Calculated properties

## Sb-for-Zr substitution in amorphous Ru$_{50}$Zr$_{50}$, site average
RPBE on r2SCAN geometries results
remark: the same calculation in r2SCAN missed its lab check; a learned potential made the glass; only 1 site gave a value; sites were chosen for an easy hop of the host's atom
activation energy of the vacancy hop relative to Zr's own (barrier difference less binding): -0.33 eV

## Sb on Zr's site in amorphous Ni50Zr50, mean over sites
r2SCAN results
remark: this method missed its lab check; a learned potential made the glass; only 2 sites gave a value; sites were chosen for an easy hop of the host's atom
activation energy of the vacancy hop relative to Zr's own (barrier difference less binding): 0.13 eV